## monoclinic Hf5AlSn2 (C2/c, #15), Ta-for-Hf substitution (15-fold site), 1 in 20
PBEsol results
substitution energy E_sub: 0.58 eV

## AlB2-type VB2 (P6/mmm, #191), Al-for-B substitution, 1 in 16
r2SCAN results
substitution energy E_sub: 4.52 eV

## Ga3AlSb4 (Amm2), As substituting for Sb (next to 4 Ga), 1 in 16
r2SCAN results
substitution energy E_sub: -0.24 eV

## Mg2PtSn (P4/mmm), Cu substituting for Pt, 1 in 8
r2SCAN results
substitution energy E_sub: 1.69 eV